Calculated properties

When a nearest-neighbor Sc(Hf)–N(O) pair in ferroelectric orthorhombic hafnia (charge +1, spin 1/2, on the O site with 3 Hf at a mean 2.10 Å, about C1 symmetry, nucleus: Hf with 6 O at 2.04 to 2.21 Å and 1 N at 2.19 Å, 2.19 Å from the atom with the most spin) is calculated with HSE06 (remark: the electron may be partly the host's own; the isotropic part lacks core polarization), the principal ¹⁷⁷Hf hyperfine value (smallest in size) is -15.7 MHz, the principal ¹⁷⁷Hf hyperfine value (middle in size) is -15.8 MHz and the principal ¹⁷⁷Hf hyperfine value (largest in size) is -16.8 MHz.
We ran r2SCAN on an In atom (with a share of the trapped electrons; neighbours O at 2.09, 2.09, 2.20 and 2.47 Å; nearest metal Zn at 2.66 Å; 1.92 Å from the defect) at an O vacancy holding one H (charge -1; as H on metal; the missing O was bonded to 2 In and 2 Zn; nearest metals Zn at 1.8 Å, In at 1.9 Å, In at 1.9 Å, Zn at 2.5 Å and Zn at 3.1 Å) in amorphous multicomponent oxide with In, Ga and Zn cations in a mole ratio of 5:1:6 (remark: not checked against measurements; a learned potential made the glass; the structure isn't a minimum in HSE06; metals trap two of the electrons, and in HSE06 such forms are almost never as stable as charge +1; without the cell's charged background, about 0.2 eV higher per unit of positive charge; with the core hole its sign may differ) and found that its initial-state In 1s binding-energy shift (relative to its element's mean in the defect-free film) is 0.60 eV and its initial-state In 1s binding-energy shift (relative to the same atom without the defect) is 0.28 eV.
When Mn on Si's site in 3C-SiC (F-43m) (3C polytype, charge 0, spin 3/2, about Cs symmetry, nucleus: Si with 4 C at 1.88 to 1.89 Å, 3.08 Å from the atom with the most spin, mean of 2 alike) is calculated with HSE06, the net spin on the atom (in its Voronoi cell) is 0.007 electrons, the net s spin on the atom (in its PAW sphere) is 0.003 electrons, the net p spin on the atom (in its PAW sphere) is 0.005 electrons and the net d spin on the atom (in its PAW sphere) is -0.002 electrons.
When Si on Hf's site next to a vacancy of O in HfZrO4 (Pc) (on the O site with 2 Hf + 2 Zr neighbours at a mean 2.19 Å, net spin 1 μB at charge +1 and 0 μB at charge 0, in a metastable form at charge 0) is calculated with HISS (remark: one charge is never the lowest (negative U); the host also self-traps holes; such values missed their lab check), the emission width at 0 K (hole capture at charge 0) is 0.51 eV.
We ran HSE06 on a vanadium atom occupying a La lattice site in hexagonal lanthana (P-3m1, #164) (spin-1/2 center with charge +1, near-Cs symmetry) and found that its net spin on all the La atoms is 0.01 electrons, its net spin on all the O atoms is 0.05 electrons and its net spin on all the V atoms is 0.94 electrons.
We ran r2SCAN on a nearest-neighbor Vac(B)–Si(B) pair in h-boron nitride (P63/mmc, #194) (-2 charge state, lattice parameters fixed at experimental values) and found that its Bader charge of B (one atom 3.6 Å from the defect's centre) is 2.20 e, its Bader charge of N (one atom 3.6 Å from the defect's centre) is -2.20 e, its Bader charge of B (one atom 3.8 Å from the defect's centre) is 2.22 e, its Bader charge of B (one atom 3.9 Å from the defect's centre) is 2.24 e, its Bader charge of N (one atom 4.6 Å from the defect's centre) is -2.20 e and its Bader charge of N (one atom 5.1 Å from the defect's centre) is -2.20 e.
We ran r2SCAN on a Zn atom (bonded to 4 O; 3.96 Å from the defect) at an O vacancy (charge +2; the missing O was bonded to 3 In; nearest metals In at 2.0 Å, In at 2.5 Å, In at 3.4 Å, In at 3.5 Å and In at 3.7 Å) in amorphous ternary oxide containing indium and zinc in a mole ratio of 2 to 1 (remark: such values missed their lab check; a learned potential made the glass) and found that its quadrupole coupling C_Q of ⁶⁷Zn is 21.5 MHz and its field-gradient asymmetry η is 0.43.
When gaseous ZrCl(NMe2)2 (name: chlorobis(dimethylamido)zirconium) is calculated with binary-encounter-Bethe (BEB) theory on G0W0 levels//ωB97X-D3(BJ) (remark: not checked against measurements), the total electron-impact ionization cross section at 8 eV is 0.442 Å², the total electron-impact ionization cross section at 10 eV is 1.26 Å², the total electron-impact ionization cross section at 12 eV is 2.55 Å², the total electron-impact ionization cross section at 15 eV is 5.54 Å², the total electron-impact ionization cross section at 20 eV is 11.3 Å² and the total electron-impact ionization cross section at 30 eV is 19.2 Å².
We ran r²SCAN on r²SCAN+rVV10 geometries on a C atom (in C2H5; bonded to 3 H and C) of reacted AlEt3 (split into C4H10Al (on Cu and O) and C2H5O (with O from the slab, with no bond to the surface)) on clean Cu2O(111) (adsorbate coverage of 0.81 per nm²) (remark: another termination may be more stable; the surface is metastable, as it has a lower form; other products may be lower) and found that its Bader charge of C (ground state) is 0.00 e, its Bader charge of C (with the core hole, counting its charge) is -1.12 e and its adsorbate's gain of Bader electrons with the core hole (which overstates the charge transfer) is 0.18.
When a surface Ti atom (bonded to H and 8 Si, and to C and Al of the adsorbate; level with the adsorbate-free surface's top heavy atom) beside reacted AlHMe2 (split into C2H6Al (on Si and Ti) and H (on Si and Ti)) on clean (001)-oriented C54 TiSi2 surface (adsorbate coverage of 0.64 per nm²) is calculated with r²SCAN ΔSCF on r²SCAN+rVV10 geometries (remark: its lab check passed, but had no case like this; the thin slab distorts; the surface is metastable, as it has a lower form; other products may be lower), the core-level Ti 2p3/2 binding-energy shift (relative to the substrate's own line) is 0.60 eV, the initial-state part of the Ti 2p3/2 shift (relative to the substrate's own line) is 1.03 eV and the final-state (screening) part of the Ti 2p3/2 shift (relative to the substrate's own line) is -0.43 eV.
When the reaction OCHCC(O)O* → CHCC(O)O* + O* on Ir(100) is calculated with RPBE//rev-vdW-DF2 (remark: not checked against measurements), the reaction energy (each species adsorbed separately) is 0.17 eV.
We ran r2SCAN on S_Cu at the Al-terminated θ-CuAl2(001)/N-terminated WC-type TaN(0001) coincidence interface (Γ = 1/1.08 atoms/nm², 3:15 interface supercell, twisted by 15°, TaN lattice strained 0.1% and -3.7%) (remark: not checked against measurements; an idealized interface, with no sites tried inside the TaN; the solute relaxes over 1 Å off that site) and found that its segregation energy from its most stable form, off the lattice sites beside an empty Cu site, in bulk CuAl2 (negative if bound) (most stable site) is -1.72 eV.
We ran HSE06-D3(BJ)//r²SCAN+rVV10 on the etch step (*Si)2(*SiF)SiF → the surface without it + SiF2(g) (SiF2 leaving, with its neighbour's F; doped with P; P in place of a subsurface Si, two bonds from the site) on (2×1) Si(100) with one fluorine atom chemisorbed on each atom of the surface dimers (computational cell spanning 1.18 nm² in the surface plane) (remark: r2SCAN+rVV10 missed its lab check on barriers; a state is metallic, and so sensitive to the k-mesh; for the first to leave a perfect terrace; for very heavy doping, and the dopant's effect is uncertain by about 0.1 eV; its electronic state is in doubt; the saddle may be that of another motion) and found that its activation barrier is 4.05 eV, its reverse barrier (from an intermediate) is 0.93 eV and its overall barrier (largest rise from any state to a later one, desorption included) is 4.30 eV.
When a nearest-neighbor Vac(N)–Mn(Ga) pair in gallium(III) nitride (charge +3, spin 2, about Cs symmetry, nucleus: N with 1 Mn at 1.91 Å and 3 Ga at 1.97 to 1.99 Å, 1.91 Å from the atom with the most spin) is calculated with PBEsol on HSE06 geometries, the isotropic ¹⁴N hyperfine coupling a is -1.66 MHz, the axial ¹⁴N hyperfine coupling b (A∥ = a + 2b) is -1.14 MHz, the quadrupole coupling eQVzz/h of ¹⁴N is 0.75 MHz and the net spin on the atom (in its Voronoi cell) is 0.013 electrons.
We ran HSE06 on a nearest-neighbor Cu(i)–Zr(Si) pair in alpha-quartz silicon dioxide (P3221, #154) (charge 0, spin 1/2, about C1 symmetry, nucleus: O with 1 Si at 1.59 Å and 1 Zr at 1.94 Å, 4.05 Å from the atom with the most spin) (remark: this charge is never the stable one) and found that its isotropic ¹⁷O hyperfine coupling a is -13.4 MHz, its axial ¹⁷O hyperfine coupling b (A∥ = a + 2b) is -0.81 MHz, its quadrupole coupling eQVzz/h of ¹⁷O is -2.70 MHz, its field-gradient asymmetry η is 0.15, its net spin on the atom (in its Voronoi cell) is 0.008 electrons and its net s spin on the atom (in its PAW sphere) is 0.001 electrons.
We ran HSE06 on the point defect Ir(Ti) in rutile titania (P42/mnm, #136) (charge +3, spin 1, about D2h symmetry, nucleus: O with 1 Ir at 1.89 Å and 2 Ti at 2.10 Å, 1.89 Å from the atom with the most spin, mean of 2 alike) (remark: the ground state is unsure) and found that its net p spin on the atom (in its PAW sphere) is -0.130 electrons.